When C30H10Eu4O26 in P-1, no. 2 is calculated with r2SCAN+rVV10, the electron DOS effective mass is 8.1 m0, the effective density of states in the conduction band at 300 K is 5.8e+20 per cm³, the energy distance to the next-lowest conduction band with the same spin orientation is 0.00 eV, the separation between the spin-up and spin-down conduction band minima is 2.61 eV, the hole effective mass is 6.7 m0 and the hole DOS mass m_dh is 6.0 m0.
When Sr4Fe3O10 in I4/mmm, no. 139 is calculated with r2SCAN+U, the E_f is -2.36 eV/atom.
We ran r2SCAN on Na2ZrOsO6 in Fm-3m and found that its magnitude of the Os spin magnetic moment with spin-orbit coupling is 0.66 μB.
When La3Ir2Pt2Si4 in Immm, no. 71 is calculated with r2SCAN, the unscreened free-carrier plasma energy ħω_p is 2.85 eV, the lowest of the three principal unscreened plasma energies is 2.37 eV, the first (lowest) plasmon energy is 15.00 eV, the solar absorptance of an opaque sample is 51 %, the T_vis of a 10 nm film is 36 % and the hyperbolic bandwidth is 0.00 eV.